DFT results

clean InN(0001) with a 2×2 In-adatom reconstruction, neutral B atom on In's site, 1.30 nm² surface cell by r²SCAN+rVV10 (remark: this method missed its lab check) -> ΔE(5 → 1, threefold site) for segregation between atomic layers (negative if favourable) -1.40 eV